Simulation summary

[r2SCAN] O6 Re1 Sr2 Tm1 in Fm-3m: mean Re spin magnetic moment including the spin polarization it induces = 1.97 μB
[r²SCAN+U] Cu1 Fe2 O14 P4 in P21/c: mean Cu spin magnetic moment including the spin polarization it induces = 1 μB, mean Fe spin magnetic moment including the spin polarization it induces = 5 μB
[r²SCAN+U+rVV10] Cl2 Cu1 H4 O4 Pb2 in P4mm: mean Cu spin magnetic moment including the spin polarization it induces = 1 μB
[r²SCAN+U] Cr1 O4 Rb1 Sr1 in P21/m: mean Cr spin magnetic moment including the spin polarization it induces = 1 μB
[r²SCAN+U] Al1 Cr1 Nb1 O6 in P42nm: mean Cr spin magnetic moment including the spin polarization it induces = 2 μB
[r²SCAN+U] Cd1 F8 Mn2 Pb1 in Cmmm: mean Mn spin magnetic moment including the spin polarization it induces = 5 μB
[r2SCAN] Ga1 Ir1 Ti6 in Pm-3: mean Ti spin magnetic moment including the spin polarization it induces = 0.61 μB
[r²SCAN+U] BiCrSnO6 in P42nm: mean Cr spin magnetic moment including the spin polarization it induces = 3 μB
[r²SCAN+U+rVV10] Cu2U3O8(CO3)2(OH)2·4H2O in P-1: mean Cu spin magnetic moment including the spin polarization it induces = 1 μB
[r2SCAN] Mg4 Mn1 S5 in C2/m: mean Mn spin magnetic moment including the spin polarization it induces = 5 μB
[r²SCAN+U] F6 Mo1 Tl2 in P-3m1: mean Mo spin magnetic moment including the spin polarization it induces = 2 μB
[r²SCAN+U+rVV10] Cl12 Cu1 Mn5 in C2/m: mean Cu spin magnetic moment including the spin polarization it induces = 1 μB
[r²SCAN+U] Eu1 In1 Pt4 in F-43m: mean Eu spin magnetic moment including the spin polarization it induces = 6.88 μB
[r²SCAN+U] F6 Hg1 Ni2 in P-31m: mean Ni spin magnetic moment including the spin polarization it induces = 2 μB
[r2SCAN] Cr2VS4 in C2/m (remark: With all its spins parallel, the crystal lies 158 meV per spin above this order in r2SCAN, which is far more than in the model. So its spins don't follow the model, and none of these values can be relied on): mean Cr spin magnetic moment including the spin polarization it induces = 2.81 μB, mean V spin magnetic moment including the spin polarization it induces = 2.52 μB
[r2SCAN] LuCrPoO6 in P-31c: mean Cr spin magnetic moment including the spin polarization it induces = 2.65 μB
[r2SCAN] BaY2MnS5 in I4/mcm: mean Mn spin magnetic moment including the spin polarization it induces = 4.96 μB
[r2SCAN] Ag1 O8 Os1 P2 in C2/m: mean Os spin magnetic moment including the spin polarization it induces = 3 μB
[r2SCAN] Al1 Cr4 Li1 S8 in F-43m: mean Cr spin magnetic moment including the spin polarization it induces = 3 μB
[r²SCAN+U] Mg1 Ni1 O6 Te2 in C2/c: mean Ni spin magnetic moment including the spin polarization it induces = 2 μB
[r2SCAN] Mn1 Ru2 V3 in P4/mmm: mean Mn spin magnetic moment including the spin polarization it induces = 2.17 μB
[r2SCAN] Ba1 Ca4 Co2 N4 in P4/ncc: mean Co spin magnetic moment including the spin polarization it induces = 2 μB
[r2SCAN] Na1 Nd2 O6 Ru1 in P21/c: mean Ru spin magnetic moment including the spin polarization it induces = 3 μB
[r²SCAN+U] Co1 Fe1 O12 Sb4 in Cmmm: mean Co spin magnetic moment including the spin polarization it induces = 3 μB, mean Fe spin magnetic moment including the spin polarization it induces = 4 μB